Crystal  Symmetry  Theory  Calculated energy band gap [eV]
AcAm3N4  #65  HSE06  0.00
SrRuO4  #141  r2SCAN  1.22